1. 3C-SiC (space group F-43m), point defect V_Si, total spin moment of 2 μB in the 0 charge state and 3 μB in the -1 charge state, with a metastable structure in the 0 charge state: HISS (remark: may be a broken-symmetry spin state; such values missed their lab check) relaxation energy (charge 0, from the geometry of charge -1) 0.25 eV, Huang Rhys factor (charge 0, from the geometry of charge -1) 3.8, effective phonon energy (charge 0, along the 0/-1 configuration coordinate) 55 meV, relaxation energy (charge -1, from the geometry of charge 0) 0.25 eV, Huang Rhys factor (charge -1, from the geometry of charge 0) 3.8, effective phonon energy (charge -1, along the 0/-1 configuration coordinate) 55 meV
2. α-Ge, point defect S_Ge, total spin moment of 0 μB in the +2 charge state and 1 μB in the +1 charge state: DD-r²SCAN (remark: such values missed their lab check) relaxation energy (charge +2, from the geometry of charge +1) 0.02 eV, Huang Rhys factor (charge +2, from the geometry of charge +1) 1.2, effective phonon energy (charge +2, along the +2/+1 configuration coordinate) 20 meV, relaxation energy (charge +1, from the geometry of charge +2) 0.02 eV, Huang Rhys factor (charge +1, from the geometry of charge +2) 1.2, effective phonon energy (charge +1, along the +2/+1 configuration coordinate) 20 meV
3. baddeleyite-type HfO₂, (Hᵢ–C_O) defect complex, 3-fold Hf-coordinated O site, mean distance 2.08 Å, total magnetic moment 0 μB for q = +1 and 1 μB for q = 0: HSE06 (remark: it has rearranged away from the named sites; a lower electronic state was found; one charge is never the lowest (negative U); such values missed their lab check) relaxation energy (charge +1, from the geometry of charge 0) 2.35 eV
4. diamond cubic Si, point defect Nbᵢ, total spin moment of 2 μB in the +1 charge state and 1 μB in the 0 charge state: HSE06 (remark: such values missed their lab check) relaxation energy (charge +1, from the geometry of charge 0) 0.08 eV, Huang Rhys factor (charge +1, from the geometry of charge 0) 3.3, effective phonon energy (charge +1, along the +1/0 configuration coordinate) 24 meV, relaxation energy (charge 0, from the geometry of charge +1) 0.08 eV, Huang Rhys factor (charge 0, from the geometry of charge +1) 3.2, effective phonon energy (charge 0, along the +1/0 configuration coordinate) 25 meV
5. wurtzite GaN, (Hᵢ–V_Ga) defect complex, total spin moment of 1 μB in the -1 charge state and 0 μB in the -2 charge state: HISS (remark: such values missed their lab check) relaxation energy (charge -1, from the geometry of charge -2) 0.71 eV, Huang Rhys factor (charge -1, from the geometry of charge -2) 17, effective phonon energy (charge -1, along the -1/-2 configuration coordinate) 38 meV, relaxation energy (charge -2, from the geometry of charge -1) 0.75 eV, Huang Rhys factor (charge -2, from the geometry of charge -1) 17, effective phonon energy (charge -2, along the -1/-2 configuration coordinate) 41 meV
6. sinoite (Si₂N₂O), point defect Hᵢ, total spin moment of 1 μB in the 0 charge state and 0 μB in the -1 charge state: HSE06 (remark: one charge is never the lowest (negative U); such values missed their lab check) relaxation energy (charge 0, from the geometry of charge -1) 2.30 eV, relaxation energy (charge -1, from the geometry of charge 0) 2.45 eV
7. α-quartz SiO₂ (space group P3₂21), point defect V_Si, total spin moment of 1 μB in the -1 charge state and 0 μB in the -2 charge state, with a metastable structure in the -2 charge state: HISS (remark: one charge is never the lowest (negative U); such values missed their lab check) relaxation energy (charge -1, from the geometry of charge -2) 1.47 eV, relaxation energy (charge -2, from the geometry of charge -1) 1.54 eV
8. InGaZnO₄ (space group P2/m), (V_O–Al_Ga) defect complex, ordered-cation model, O site with local environment Ga×1, In×3, mean 2.15 Å, N↑ − N↓ equivalent to 0 μB at q = +2 and 1 μB at q = +1: r2SCAN (remark: one charge is never the lowest (negative U); the pair isn't bound at some charges; one charge would lose its carrier to a band; from an extrapolated curve; such values missed their lab check) relaxation energy (charge +1, from the geometry of charge +2) 0.59 eV, Huang Rhys factor (charge +1, from the geometry of charge +2) 23
9. zinc-blende Si₀.₅Ge₀.₅ (space group F-43m), point defect Bᵢ, ordered alloy, total magnetic moment 0 μB for q = +1 and 1 μB for q = 0, metastable configuration for q = +1: DD-r²SCAN (remark: one charge is never the lowest (negative U); such values missed their lab check) relaxation energy (charge +1, from the geometry of charge 0) 0.23 eV, Huang Rhys factor (charge +1, from the geometry of charge 0) 16, effective phonon energy (charge +1, along the +1/0 configuration coordinate) 15 meV, relaxation energy (charge 0, from the geometry of charge +1) 0.08 eV, Huang Rhys factor (charge 0, from the geometry of charge +1) 6.8, effective phonon energy (charge 0, along the +1/0 configuration coordinate) 11 meV
10. m-ZrO₂, point defect Ru_Zr, total spin moment of 0 μB in the -2 charge state and 1 μB in the -3 charge state: HISS (remark: a lower electronic state was found; one charge is never the lowest (negative U); such values missed their lab check) relaxation energy (charge -2, from the geometry of charge -3) 2.62 eV
11. hexagonal La2O3 (space group P-3m1), Y on La's site, net spin 0 μB at charge 0 and 1 μB at charge -1: HSE06 (remark: such values missed their lab check) relaxation energy (charge 0, from the geometry of charge -1) 1.05 eV, Huang Rhys factor (charge 0, from the geometry of charge -1) 37, effective phonon energy (charge 0, along the 0/-1 configuration coordinate) 23 meV, effective phonon energy (charge -1, along the 0/-1 configuration coordinate) 21 meV
12. wurtzite AlN (space group P63mc), N on Al's site, net spin 2 μB at charge -2 and 1 μB at charge -3, in a metastable form at charge -3: DD-r²SCAN (remark: such values missed their lab check) relaxation energy (charge -2, from the geometry of charge -3) 1.37 eV, Huang Rhys factor (charge -2, from the geometry of charge -3) 36, effective phonon energy (charge -2, along the -2/-3 configuration coordinate) 34 meV, relaxation energy (charge -3, from the geometry of charge -2) 1.69 eV, Huang Rhys factor (charge -3, from the geometry of charge -2) 23, effective phonon energy (charge -3, along the -2/-3 configuration coordinate) 70 meV
13. β-Si₃N₄, substitutional vanadium impurity at the Si site, total spin moment of 2 μB in the -1 charge state and 3 μB in the -2 charge state: HSE06 (remark: such values missed their lab check) relaxation energy (charge -1, from the geometry of charge -2) 0.73 eV, Huang Rhys factor (charge -1, from the geometry of charge -2) 9.8, effective phonon energy (charge -1, along the -1/-2 configuration coordinate) 63 meV, relaxation energy (charge -2, from the geometry of charge -1) 0.68 eV, Huang Rhys factor (charge -2, from the geometry of charge -1) 9.7, effective phonon energy (charge -2, along the -1/-2 configuration coordinate) 58 meV
14. CuAu-type In₀.₅Ga₀.₅As, point defect In_As, total spin moment of 1 μB in the +1 charge state and 0 μB in the 0 charge state: HSE06 (remark: such values missed their lab check) relaxation energy (charge +1, from the geometry of charge 0) 0.19 eV, Huang Rhys factor (charge +1, from the geometry of charge 0) 22, effective phonon energy (charge +1, along the +1/0 configuration coordinate) 8 meV, relaxation energy (charge 0, from the geometry of charge +1) 0.23 eV, Huang Rhys factor (charge 0, from the geometry of charge +1) 25, effective phonon energy (charge 0, along the +1/0 configuration coordinate) 9 meV
15. zinc-blende GaAs (space group F-43m), point defect Irᵢ, total spin moment of 1 μB in the +2 charge state and 2 μB in the +1 charge state: HISS (remark: the spin is unsure; such values missed their lab check) relaxation energy (charge +2, from the geometry of charge +1) 0.13 eV, Huang Rhys factor (charge +2, from the geometry of charge +1) 8.7, effective phonon energy (charge +2, along the +2/+1 configuration coordinate) 14 meV, relaxation energy (charge +1, from the geometry of charge +2) 0.14 eV, Huang Rhys factor (charge +1, from the geometry of charge +2) 8.9, effective phonon energy (charge +1, along the +2/+1 configuration coordinate) 14 meV
16. zircon-type HfSiO₄, point defect P_Si, total spin moment of 1 μB in the -2 charge state and 0 μB in the -3 charge state: DD-r²SCAN (remark: one charge is never the lowest (negative U); it has rearranged away from the named sites; such values missed their lab check) relaxation energy (charge -2, from the geometry of charge -3) 2.26 eV, relaxation energy (charge -3, from the geometry of charge -2) 2.19 eV
17. alpha-Al2O3 (space group R-3c), interstitial Ru, net spin 1 μB at charge +3 and 0 μB at charge +2, in a metastable form at charge +2: DD-r²SCAN (remark: such values missed their lab check) relaxation energy (charge +3, from the geometry of charge +2) 1.13 eV, Huang Rhys factor (charge +3, from the geometry of charge +2) 13, effective phonon energy (charge +3, along the +3/+2 configuration coordinate) 79 meV, relaxation energy (charge +2, from the geometry of charge +3) 1.15 eV, Huang Rhys factor (charge +2, from the geometry of charge +3) 13, effective phonon energy (charge +2, along the +3/+2 configuration coordinate) 79 meV